Calculations on interstitial C at the coincidence interface of Al3Sc(111) with two sheets of graphene (one solute atom per 0.87 nm², matched at 3:16 surface cells, rotated by 30°, graphene strained by 1.8% and 1.8%) with RPBE+D4 (remark: the same calculation in r2SCAN missed its lab check; an idealized interface, with no sites tried inside the graphene) yield a Rice-Wang change in the work of separation per solute atom (negative if embrittling) (solute on the Al3Sc fracture surface) of 0.03 eV.
With r²SCAN, we obtain for P on the Si site at the Σ11 (113)[1-10] symmetric tilt grain boundary in fluorite CoSi₂ (area per solute atom of 0.94 nm²) (remark: not checked against measurements; the host has moments that may be an artifact; the fracture surfaces are metastable) a Rice-Wang change in the work of separation per solute atom (negative if embrittling) (solute at its most stable site on either fracture surface) of -0.66 eV, a change in the work of separation per area (solute at its most stable site on either fracture surface) of -0.11 J/m² and a free-surface segregation energy from a substitutional site in bulk CoSi2 (negative if bound) (solute at its most stable site on either fracture surface) of -0.91 eV.
Calculations on Cu substituting for Al at the coincidence interface of RuAl(110) with Ti-terminated TiN(111) (one solute atom per 1.64 nm², matched at 13:21 surface cells, rotated by 11.3°, TiN strained by 1.7% and -1.2%) with RPBE (remark: the same calculation in r2SCAN missed its lab check; an idealized interface, with no sites tried inside the TiN; the conductor would break within itself first) yield a Rice-Wang change in the work of separation per solute atom (negative if embrittling) (solute on the RuAl fracture surface) of 0.18 eV.
With RPBE, we obtain for C54 TiSi₂ with Ta substituted on Si sites at the (011) twin boundary (one impurity atom per 1.13 nm², a being the shortest cell edge and c the longest) (remark: not checked against measurements; the fracture surfaces are metastable) a Rice-Wang change in the work of separation per solute atom (negative if embrittling) (solute at its most stable site on either fracture surface) of -0.58 eV.
Calculations on Cl substituting for Ni at the Σ3 (111)[1-10] symmetric tilt grain boundary in CsCl-type NiAl (one solute atom per 0.57 nm²) with r²SCAN (remark: not checked against measurements) yield a Rice-Wang change in the work of separation per solute atom (negative if embrittling) (solute at its most stable site on either fracture surface) of -4.63 eV, a change in the work of separation per area (solute at its most stable site on either fracture surface) of -1.31 J/m² and a free-surface segregation energy from a substitutional site in bulk NiAl (negative if bound) (solute at its most stable site on either fracture surface) of -6.33 eV.
With r²SCAN, we obtain for Ge impurity at the Σ5 (210)[001] symmetric tilt grain boundary in face-centered cubic Cu (area per solute atom of 0.86 nm²) (remark: only its sign was checked against measurements) a Rice-Wang change in the work of separation per solute atom (negative if embrittling) (solute at its most stable site on either fracture surface) of -0.57 eV and a change in the work of separation per area (solute at its most stable site on either fracture surface) of -0.11 J/m².
Calculations on F at the Rh(111)/TaN(0001) coincidence interface with N-terminated WC-type TaN (one solute atom per 1.00 nm², with TaN strained 1.5% and 1.5% to fit a 16:13 surface-cell match at 13.9° rotation) with RPBE (remark: the same calculation in r2SCAN missed its lab check; an idealized interface, with no sites tried inside the TaN; the fracture surfaces are metastable) yield a Rice-Wang change in the work of separation per solute atom (negative if embrittling) (solute on the TaN fracture surface) of -4.82 eV.
Calculations on the Cu(111)/double-layer graphene coincidence interface containing Mn (one solute atom per 0.66 nm², matched at 12:13 surface cells, rotated by 16.1°, graphene strained by -1.5% and -1.5%) with r2SCAN+rVV10 (remark: the same calculation in r2SCAN missed its lab check; an idealized interface, with no sites tried inside the graphene) yield a Rice-Wang change in the work of separation per solute atom (negative if embrittling) (solute on the Cu fracture surface) of -0.06 eV and a change in the work of separation per area (solute on the Cu fracture surface) of -0.01 J/m².
With GGA-PBEsol, we obtain for Ru on the Al sublattice at the Σ5 (310)[001] symmetric tilt GB of θ-phase CuAl₂ (area per solute atom of 0.91 nm²) (remark: not checked against measurements) a Rice-Wang change in the work of separation per solute atom (negative if embrittling) (solute left where the cleavage finds it) of 0.54 eV.
Calculations on Si segregating to the (21-31) twin boundary of hexagonal close-packed Ru (area per solute atom of 0.93 nm²) with RPBE (remark: only its sign in r2SCAN was checked against measurements) yield a Rice-Wang change in the work of separation per solute atom (negative if embrittling) (solute at its most stable site on either fracture surface) of -0.60 eV.
With r²SCAN, we obtain for Hf at the coincidence boundary between Cu (111) and Ru (0001) (solute coverage 1 atom per 0.72 nm², 13:12 coincidence cell, 16.1° rotation, Ru strained -2.7% and -2.7%) (remark: this method missed its lab check; an idealized interface, with no sites tried inside the Ru; the conductor would break within itself first) a Rice-Wang change in the work of separation per solute atom (negative if embrittling) (solute on the Cu fracture surface) of 0.74 eV and a change in the work of separation per area (solute on the Cu fracture surface) of 0.16 J/m².
Calculations on interstitial F at the metastable form of the coincidence interface of Si-terminated NiSi2(111) with O-terminated α-quartz SiO2(0001) (one solute atom per 0.88 nm², matched at 7:4 surface cells, rotated by 19.1°, SiO2 strained by 2.4% and 2.4%) with RPBE (remark: the same calculation in r2SCAN missed its lab check; an idealized interface, with no sites tried inside the SiO2; the partner has distorted; the clean interface may be only metastable; the fracture surfaces are metastable; the conductor would break within itself first; the bare oxygen-rich face may have a lower form) yield a Rice-Wang change in the work of separation per solute atom (negative if embrittling) (solute on the NiSi2 fracture surface) of -0.41 eV.